Computed values

crystal & symmetry & functional & formation energy [eV/atom] \\
\hline
Cu3Mg2TaO6 & P63/mcm & r²SCAN+U & -2.19 \\
Sr6PbFe4O10Br4Cl2 & P-4m2 & r²SCAN+U & -2.31 \\
super-tetragonal BFO & - & r²SCAN+U & -1.52 \\
AuCu$_{3}$Ti & Cm & DFT (LDA) & -0.19 \\